Calculated properties

antipolar orthorhombic (Pbca) HfO2 with Y on 3.12% of the cation sites and H on 1.56% of the anion sites, stress-free, one quasi-random Hf31YO63H cell by PBEsol (remark: not checked against measurements) → energy relative to the polar Pca21 phase -14.3 meV per formula unit
gaseous GeMe3(NiPr2), name: (diisopropylamino)trimethylgermane by B2GP-PLYP-D3(BJ)//ωB97X-D3(BJ) (remark: not checked against measurements) → vertical ionization energy 7.34 eV, adiabatic ionization energy 6.92 eV
TiSi₂ in Cmcm, Ag(Ti), chemical-potential range limited by precipitation of the pure elements or by vacancies forming spontaneously, without other compounds as competing phases by optB86b-vdW on r²SCAN geometries (remark: not checked against measurements) → solution energy (Ti-rich, Ag from bulk Ag) 4.43 eV, solution energy (Si-rich, Ag from bulk Ag) 2.73 eV
reaction of Ta(CH₃O)₃Cl₂ with CH₃OH to form Ta(CH₃O)₄Cl and HCl in the gas phase by transition-state theory with Eckart tunneling on r²SCAN-D4//ωB97X-D3(BJ) (remark: the same calculation in ωB97M-V missed its lab check on rates; overstated, as the saddle lies below the reactants) → log10 of the rate constant in cm³ molecule⁻¹ s⁻¹ (100 °C, high-pressure limit) -12.8, log10 of the rate constant in cm³ molecule⁻¹ s⁻¹ (200 °C, high-pressure limit) -13.2, log10 of the rate constant in cm³ molecule⁻¹ s⁻¹ (300 °C, high-pressure limit) -13.4, log10 of the rate constant in cm³ molecule⁻¹ s⁻¹ (400 °C, high-pressure limit) -13.5
bilayer with HfSe₂ below and ZrSSe above, AbC CaB stacking, ZrSSe layered S-Zr-Se from the bottom, site letters run upward, cations lowercase and anions uppercase, layers constrained to equal in-plane lattice constants by rev-vdW-DF2 (remark: not checked against measurements; sensitive to the choice of valence shells) → energy relative to AbC AbC stacking 81.07 meV per unit cell, interlayer spacing between the facing atomic planes 3.534 Å
tetragonal ZrO₂ (P42/nmc), film constrained in plane to the (011) net of the polar phase, biaxially strained by -2%, in its own energetically favored orientation by r²SCAN (remark: the same calculation in r2SCAN+rVV10 missed its lab check) → energy relative to the polar Pca21 film 15.4 meV per formula unit
S vacancy decorated with 2 H atoms in the interfacial region of amorphous Al₂O₃ on monolayer MoS₂, d = 1.5 Å from interface 1 into ML MoS₂ by r²SCAN+rVV10 (remark: one site in one model; one charge is only metastable; the same calculation in HSE06 missed its lab check) → transition level above valence band of monolayer MoS2 (0/-1) 1.89 eV
H elimination from adsorbed SiH₂Cl₂ to adsorbed SiHCl₂ on Si-terminated IrSi(011) (lattice axes b < a < c) carrying 19.1 Ir/nm², surface cell area 1.57 nm² by RPBE//rev-vdW-DF2 (remark: the surface itself rearranges; it may split as it lands; the saddle is mainly another motion than the bond's breaking; the reactant is unbound in this method, so this means little) → activation barrier from the adsorbed reactant 0.21 eV
N₂ on Rh(111) with 1.9 preadsorbed MeCp ligands per nm², surface cell area 1.57 nm² by optB88-vdW//rev-vdW-DF2 (remark: the same calculation in rev-vdW-DF2 missed its lab check on clean surfaces) → adsorption energy (negative if bound) -0.67 eV
gaseous BMe3, name: trimethylborane by binary-encounter-Bethe (BEB) theory on G0W0 levels//ωB97X-D3(BJ) (remark: not checked against measurements) → electron energy at the peak of the ionization cross section 71 eV
Al₃YN₄ in Cm, Er(Y), alloy with an ordered atomic arrangement by r²SCAN with HSE06 band edges + a polaron self-interaction correction (remark: such peaks were too low in GaN) → emission peak if radiative (electron capture at charge +1) 2.27 eV
perovskite BaZrO₃ with 1 Mg substituting for Zr and 1 O vacancy per 8 formula units, most favorable arrangement found, cell and ions relaxed, space group P4mm, referred to pseudo-cubic axes a ≤ b ≤ c by PBEsol on r²SCAN+rVV10 geometries (remark: this method missed its lab check; its symmetry isn't settled) → optical permittivity along a 4.75, optical permittivity along b 4.75, optical permittivity along c 4.77